DFT results

Q: What does PBEsol0 give for cubic BaTiO3 (Pm-3m) (+1.5% shear strain between [001] and [110])?
A: The theoretical smallest direct gap is 3.864 eV.
Measurements on unstrained BaTiO3 (Pm-3m) find a band gap of 3.41 eV (thermal gap from high-temperature equilibrium conductivity (above 600 C), conductivity minimum vs PO2).